Calculated properties

1. clean TiN(100) surface, F atom (bonded to Ti of the surface; one of 4 alike) of reacted SF6 (split into F2S (with no bond to the surface) and 4 × F (on Ti)), θ = 0.86 nm⁻²: r2SCAN+rVV10 (remark: other products may be lower) bond length F-Ti (to the surface) 1.79 Å, height above the adsorbate-free surface's top heavy atom 1.9 Å